Calculations on the point defect $\mathrm{Nb_{Ga}}$ in ordered Ga$_{0.25}$Al$_{0.75}$P (space group No. 215) (ordered alloy) with HSE06 yield an emission width at 300 K (electron capture at charge +1) of 0.24 eV.
Calculations on an N atom (in N2, which has no bond to the surface; bonded to N; one of 2 alike) of reacted N2O (split into N2 (with no bond to the surface) and O (on Ga)) on bare GaAs(110) surface (coverage = 0.74/nm2) with PBEsol ΔSCF on r²SCAN+rVV10 geometries (remark: not checked against measurements; other products may be lower; less sure, as electrons probably drifted into a level that the hole pulls down; a charge-transfer final state, so the main line may lie higher) yield a core-level N 1s binding-energy shift (relative to N bonded to N in gaseous N2O) of -2.48 eV.
With r2SCAN, we obtain for NbAl3 (space group I4/mmm) (D022 structure, in uniaxial strain normal to (100), lateral lattice held) a volume change (at 1.2% tensile strain) of 1.2 %, a volume change (at 3% tensile strain) of 3.0 %, a volume change (at 6% tensile strain) of 6.0 %, a volume change (at 9% tensile strain) of 9.0 %, a volume change (at 12% tensile strain) of 12.0 % and a volume change (at 15% tensile strain) of 15.0 %.
Calculations on SiH$_2$Cl$_2$* dissociation to SiHCl$_2$* + H* over Si-precovered, Si-terminated NbSi$_2$(10-12) (13.7 adatoms/nm²) (1.53 nm² surface supercell) with harmonic transition-state theory on r²SCAN+rVV10//rev-vdW-DF2 (remark: the same calculation in rev-vdW-DF2 missed its lab check on clean surfaces' barriers; the layer has a lower arrangement that the search missed; the surface itself rearranges) yield a log10 of the forward rate constant in s⁻¹ (200 °C) of 5.8, a log10 of the forward rate constant in s⁻¹ (300 °C) of 6.8, a log10 of the forward rate constant in s⁻¹ (400 °C) of 7.6 and a log10 of the reaction probability per collision from the gas (300 °C) of -5.4.